Computed values

Formula  Case  Method  Remark  Result
Ru(0001) fully covered with fcc-site H  N atom (bonded to 2 C and Si) of intact adsorbed SiH3(NMe2), adsorbed at an areal density of 0.99/nm²  r2SCAN+rVV10  -  bond length N-C 1.46 Å; bond length N-Si 1.76 Å; height above the adsorbate-free surface's top heavy atom 2.7 Å
bare GaAs(110)  N atom (bonded to 2 C and Zr; one of 2 alike) of intact adsorbed Zr(NMe2)4, coverage 0.74 per nm²  r2SCAN+rVV10  -  bond length N-C 1.45 Å; bond length N-Zr 2.07 Å; height above the adsorbate-free surface's top heavy atom 4.2 Å
amorphous Ta2O5 with 4.7 OH groups/nm²  N atom (in C4H14N2OZr; bonded to 2 C and Zr; accepting an H bond from O) of the adsorbed product of the step O-Zr(NMe2)3* + H2O → O-Zr(NMe2)2(OH)* + HNMe2 (earlier: Zr(NMe2)4 binds at O-H and loses NMe2 as HNMe2), adsorbed at an areal density of 0.79/nm²  r2SCAN+rVV10  one small patch, and a learned potential made the glass; the surface is metastable, as it has a lower form; one NMe2 had taken a further hydrogen beforehand, which the equation doesn't show; the product may have lower forms  bond length N-C 1.46 Å; bond length N-Zr 2.06 Å; hydrogen-bond length from H to its acceptor (accepted from O) 1.96 Å; height above the adsorbate-free surface's top heavy atom 1.4 Å
Mo(110), with half a layer of O in threefold hollows (2×1)  N atom (in C9H24N3Zr; bonded to 2 C and Zr; one of 2 alike) of reacted Zr(NEtMe)4 (split into C9H24N3Zr (on Mo and O) and C3H8N (on Mo)), coverage 0.55 per nm²  r2SCAN+rVV10  other products may be lower  bond length N-C 1.46 Å; bond length N-Zr 2.07 Å; height above the adsorbate-free surface's top heavy atom 2.4 Å
amorphous HfO2 with 6.7 OH per nm²  N atom (in C6H19AlN3; bonded to 2 C and Al) of reacted Al(NMe2)3 (turned into C6H19AlN3 (with H from the slab, on Hf and O)), coverage 0.84 per nm²  r2SCAN+rVV10  one small patch, and a learned potential made the glass; other products may be lower  bond length N-C 1.44 Å; bond length N-Al 1.79 Å; height above the adsorbate-free surface's top heavy atom 3.0 Å
hydroxylated monoclinic ZrO2 (-111) facet with 4.5 μ-OH groups per nm²  N atom (bonded to 2 C and Si) of intact adsorbed SiH(NMe2)3, adsorbed at an areal density of 0.75/nm²  r2SCAN+rVV10  a bond of the surface opens  bond length N-C 1.45 Å; bond length N-Si 1.72 Å; height above the adsorbate-free surface's top heavy atom 3.5 Å
4H-SiC  N interstitial adjacent to Ti replacing Si, 4H host, defect with charge 0 and Cs point-group symmetry  PBEsol at r2SCAN's lattice  -  bond length N-C (at the defect) 1.347 Å